At the PBEsol level, tetragonal Zr3Au2 (I4/mmm) shows a DOS within ~0.2 eV of EF of 0.960 states/eV per atom, an isotropic shear modulus μ (Hill approximation) of 54.10 GPa, an E_VRH of 141.9 GPa, a single-crystal elastic constant C11 of 169.4 GPa, a single-crystal elastic constant C12 of 109.9 GPa and a single-crystal elastic constant C13 of 100.0 GPa.
At the PBEsol level, Mg2WMo (P4mm) shows a DOS within ~0.2 eV of EF of 0.720 states/eV per atom and an average Fermi velocity of 3.501 10⁵ m/s.
According to optB86b-vdW, tetragonal AgCu2I4 (P-42m) has a DOS within ~0.2 eV of EF of 0.774 states/eV per atom.
According to LDA, TaNbS (P4mm) has a DOS within ~0.2 eV of EF of 0.586 states/eV per atom.
According to LDA, tetragonal Co4Pt5Zn (P4/mmm) has a DOS within ~0.2 eV of EF of 1.018 states/eV per atom, a spin polarization near the Fermi level of -54.12 %, an isotropic shear modulus μ (Hill approximation) of 119.3 GPa, an E_VRH of 310.9 GPa, a single-crystal elastic constant C11 of 490.7 GPa and a single-crystal elastic constant C12 of 125.0 GPa.
At the PBEsol level, tetragonal ordered Hf0.2Ti0.8N (I4/mmm) (uniaxially strained by +2.25% along [110]) shows a DOS within ~0.2 eV of EF of 0.416 states/eV per atom, a total energy per atom referenced to zero strain of 8.249 meV/atom and an axial stress under uniaxial loading (tensile positive) of 11.36 GPa.
According to PBEsol, orthorhombic AuAgGa2 (Cmcm) (in the AuZnGa2 lattice) has a DOS within ~0.2 eV of EF of 0.312 states/eV per atom.
According to HSE06, tetragonal Zn3NbAu4 (P4/mmm) has a DOS within ~0.2 eV of EF of 0.365 states/eV per atom, an isotropic shear modulus μ (Hill approximation) of 46.02 GPa, an E_VRH of 124.2 GPa, a single-crystal elastic constant C11 of 200.8 GPa, a single-crystal elastic constant C12 of 99.62 GPa and a single-crystal elastic constant C13 of 120.2 GPa.
According to mBEEF, orthorhombic Cr3Fe5 (Cmmm) (biaxially strained by +2% in the (001) plane) (remark: doubtful) has a DOS within ~0.2 eV of EF of 0.845 states/eV per atom, a spin polarization near the Fermi level of -41.46 % and a largest on-site spin moment of 2.465 μB.
According to HSE06, tetragonal Ti3Fe2Pt (P4/mmm) has a DOS within ~0.2 eV of EF of 0.338 states/eV per atom.
According to PBEsol, cubic Ir7Zn (Fm-3m) (remark: doubtful) has a DOS within ~0.2 eV of EF of 0.757 states/eV per atom.
According to r2SCAN, orthorhombic TiNbCo5Pt (Pmm2) has a DOS within ~0.2 eV of EF of 0.693 states/eV per atom, an isotropic shear modulus μ (Hill approximation) of 145.4 GPa, an E_VRH of 365.9 GPa, a Poisson's ratio (Hill) of 0.258, an isotropic aggregate VP of 6.413 km s⁻¹ and a S-wave velocity of the polycrystalline material of 3.662 km s⁻¹.